{"formula": "gas-phase reaction Se(NEt2)2 + NH3 → Se(NH2)(NEt2) + HNEt2", "xc": "transition-state theory on PBE0-D3(BJ)//ωB97M-V", "remark": "not checked against measurements; the barrier from the reactants' complex may be much higher", "log10(k′/s⁻¹), with k′ the pseudo-first-order rate constant at 100 Pa co-reactant and 200 °C": -12.0, "log10(k′/s⁻¹), with k′ the pseudo-first-order rate constant at 100 Pa co-reactant and 300 °C": -9.5, "log10(k′/s⁻¹), with k′ the pseudo-first-order rate constant at 100 Pa co-reactant and 400 °C": -7.8}
{"formula": "gas-phase reaction Pt(MeCp)Me3 + H2O → PtMe3(OH) + MeCpH", "xc": "transition-state theory on CCSD(T)//PBE0-D3(BJ)", "remark": "not checked against measurements; the saddle lies below the separated products; a structure keeps a stray imaginary mode; the barrier from the reactants' complex may be much higher", "log10(k′/s⁻¹), with k′ the pseudo-first-order rate constant at 100 Pa co-reactant and 200 °C": -9.7, "log10(k′/s⁻¹), with k′ the pseudo-first-order rate constant at 100 Pa co-reactant and 300 °C": -7.7, "log10(k′/s⁻¹), with k′ the pseudo-first-order rate constant at 100 Pa co-reactant and 400 °C": -6.2}
{"formula": "gas-phase reaction GeEt4 + H2O → GeEt3(OH) + C2H6", "xc": "transition-state theory on ωB97M-V//PBE0-D3(BJ)", "remark": "not checked against measurements; the barrier from the reactants' complex may be much higher", "log10(k′/s⁻¹), with k′ the pseudo-first-order rate constant at 100 Pa co-reactant and 200 °C": -20.7, "log10(k′/s⁻¹), with k′ the pseudo-first-order rate constant at 100 Pa co-reactant and 300 °C": -16.5, "log10(k′/s⁻¹), with k′ the pseudo-first-order rate constant at 100 Pa co-reactant and 400 °C": -13.6}
{"formula": "gas-phase reaction Ta(NMe2)5 + NH3 → Ta(NH2)(NMe2)4 + HNMe2", "xc": "transition-state theory on ωB97M-V//PBE0-D3(BJ)", "remark": "not checked against measurements; the barrier from the reactants' complex may be much higher", "log10(k′/s⁻¹), with k′ the pseudo-first-order rate constant at 100 Pa co-reactant and 200 °C": -1.1, "log10(k′/s⁻¹), with k′ the pseudo-first-order rate constant at 100 Pa co-reactant and 300 °C": -0.6, "log10(k′/s⁻¹), with k′ the pseudo-first-order rate constant at 100 Pa co-reactant and 400 °C": -0.3}
{"formula": "gas-phase reaction Hf(NEtMe)4 + H2O → Hf(NEtMe)3(OH) + HNEtMe", "xc": "transition-state theory on PBE0-D3(BJ)", "remark": "not checked against measurements; the reactants first form a complex; the barrier from the reactants' complex may be much higher", "log10(k′/s⁻¹), with k′ the pseudo-first-order rate constant at 100 Pa co-reactant and 200 °C": 3.9, "log10(k′/s⁻¹), with k′ the pseudo-first-order rate constant at 100 Pa co-reactant and 300 °C": 3.5, "log10(k′/s⁻¹), with k′ the pseudo-first-order rate constant at 100 Pa co-reactant and 400 °C": 3.3}
{"formula": "gas-phase reaction Ni(EtCp)2 + H2O → Ni(EtCp)(OH) + EtCpH", "xc": "transition-state theory on r2SCAN-D4//PBE0-D3(BJ)", "remark": "not checked against measurements; the saddle lies below the separated products; the barrier from the reactants' complex may be much higher", "log10(k′/s⁻¹), with k′ the pseudo-first-order rate constant at 100 Pa co-reactant and 200 °C": -6.9, "log10(k′/s⁻¹), with k′ the pseudo-first-order rate constant at 100 Pa co-reactant and 300 °C": -5.3, "log10(k′/s⁻¹), with k′ the pseudo-first-order rate constant at 100 Pa co-reactant and 400 °C": -4.2}
{"formula": "gas-phase reaction MoCl6 + H2O → MoCl5(OH) + HCl", "xc": "transition-state theory on ωB97M(2)//PBE0-D3(BJ)", "remark": "not checked against measurements; the barrier from the reactants' complex may be much higher", "log10(k′/s⁻¹), with k′ the pseudo-first-order rate constant at 100 Pa co-reactant and 200 °C": -5.0, "log10(k′/s⁻¹), with k′ the pseudo-first-order rate constant at 100 Pa co-reactant and 300 °C": -3.5, "log10(k′/s⁻¹), with k′ the pseudo-first-order rate constant at 100 Pa co-reactant and 400 °C": -2.5}
{"formula": "the gas-phase reaction Ti(NEtMe)4 + H2S → Ti(NEtMe)3(SH) + HNEtMe", "xc": "transition-state theory on PBE0-D3(BJ)", "remark": "not checked against measurements; a lower saddle may have been missed; the barrier from the reactants' complex may be much higher", "log10(k′/s⁻¹), with k′ the pseudo-first-order rate constant at 100 Pa co-reactant and 200 °C": 1.8, "log10(k′/s⁻¹), with k′ the pseudo-first-order rate constant at 100 Pa co-reactant and 300 °C": 1.8, "log10(k′/s⁻¹), with k′ the pseudo-first-order rate constant at 100 Pa co-reactant and 400 °C": 1.8}
{"formula": "gas-phase reaction Te(OEt)2 + H2O → Te(OH)(OEt) + EtOH", "xc": "transition-state theory on CCSD(T)//PBE0-D3(BJ)", "remark": "not checked against measurements; the barrier from the reactants' complex may be much higher", "log10(k′/s⁻¹), with k′ the pseudo-first-order rate constant at 100 Pa co-reactant and 200 °C": -4.7, "log10(k′/s⁻¹), with k′ the pseudo-first-order rate constant at 100 Pa co-reactant and 300 °C": -3.5, "log10(k′/s⁻¹), with k′ the pseudo-first-order rate constant at 100 Pa co-reactant and 400 °C": -2.6}
{"formula": "gas-phase reaction TiCp(NMe2)3 + HF → TiCpF(NMe2)2 + HNMe2", "xc": "transition-state theory on PBE0-D3(BJ)", "remark": "not checked against measurements; the reactants first form a complex; the barrier from the reactants' complex may be much higher", "log10(k′/s⁻¹), with k′ the pseudo-first-order rate constant at 100 Pa co-reactant and 200 °C": 4.8, "log10(k′/s⁻¹), with k′ the pseudo-first-order rate constant at 100 Pa co-reactant and 300 °C": 4.2, "log10(k′/s⁻¹), with k′ the pseudo-first-order rate constant at 100 Pa co-reactant and 400 °C": 3.8}
{"formula": "gas-phase reaction SiH(NMe2)3 + NH3 → Si(NH2)(NMe2)3 + H2", "xc": "transition-state theory on PBE0-D3(BJ)", "remark": "not checked against measurements; the barrier from the reactants' complex may be much higher", "log10(k′/s⁻¹), with k′ the pseudo-first-order rate constant at 100 Pa co-reactant and 200 °C": -15.4, "log10(k′/s⁻¹), with k′ the pseudo-first-order rate constant at 100 Pa co-reactant and 300 °C": -12.3, "log10(k′/s⁻¹), with k′ the pseudo-first-order rate constant at 100 Pa co-reactant and 400 °C": -10.1}
{"formula": "gas-phase reaction SiH2I2 + NH3 → SiHI2(NH2) + H2", "xc": "transition-state theory on PBE0-D3(BJ)", "remark": "not checked against measurements; the barrier from the reactants' complex may be much higher", "log10(k′/s⁻¹), with k′ the pseudo-first-order rate constant at 100 Pa co-reactant and 200 °C": -11.6, "log10(k′/s⁻¹), with k′ the pseudo-first-order rate constant at 100 Pa co-reactant and 300 °C": -9.1, "log10(k′/s⁻¹), with k′ the pseudo-first-order rate constant at 100 Pa co-reactant and 400 °C": -7.3}
{"formula": "the gas-phase reaction Ge(hmds)2 + HF → GeF(hmds) + SiMe3(NHSiMe3)", "case": "hmds: bis(trimethylsilyl)amido", "xc": "transition-state theory on ωB97M(2)//PBE0-D3(BJ)", "remark": "not checked against measurements; the reactants first form a complex; the barrier from the reactants' complex may be much higher", "log10(k′/s⁻¹), with k′ the pseudo-first-order rate constant at 100 Pa co-reactant and 200 °C": 2.9, "log10(k′/s⁻¹), with k′ the pseudo-first-order rate constant at 100 Pa co-reactant and 300 °C": 2.8, "log10(k′/s⁻¹), with k′ the pseudo-first-order rate constant at 100 Pa co-reactant and 400 °C": 2.8}
{"formula": "gas-phase reaction Sr(C5Me5)2 + HF → Sr(C5Me5)F + C5Me5H", "xc": "transition-state theory on PBE0-D3(BJ)", "remark": "not checked against measurements; the saddle lies below the separated products; the reactants first form a complex; the barrier from the reactants' complex may be much higher", "log10(k′/s⁻¹), with k′ the pseudo-first-order rate constant at 100 Pa co-reactant and 400 °C": 6.8}
{"formula": "gas-phase reaction SiMe2(OMe)2 + H2O → SiMe2(OH)(OMe) + MeOH", "xc": "transition-state theory on r2SCAN-D4//PBE0-D3(BJ)", "remark": "not checked against measurements; the barrier from the reactants' complex may be much higher", "log10(k′/s⁻¹), with k′ the pseudo-first-order rate constant at 100 Pa co-reactant and 200 °C": -9.2, "log10(k′/s⁻¹), with k′ the pseudo-first-order rate constant at 100 Pa co-reactant and 300 °C": -7.3, "log10(k′/s⁻¹), with k′ the pseudo-first-order rate constant at 100 Pa co-reactant and 400 °C": -5.9}
{"formula": "gas-phase reaction ZrF4 + H2O → ZrF3(OH) + HF", "xc": "transition-state theory on CCSD(T)//PBE0-D3(BJ)", "remark": "not checked against measurements; the saddle lies below the separated products; the barrier from the reactants' complex may be much higher", "log10(k′/s⁻¹), with k′ the pseudo-first-order rate constant at 100 Pa co-reactant and 200 °C": 2.6, "log10(k′/s⁻¹), with k′ the pseudo-first-order rate constant at 100 Pa co-reactant and 300 °C": 2.7, "log10(k′/s⁻¹), with k′ the pseudo-first-order rate constant at 100 Pa co-reactant and 400 °C": 2.8}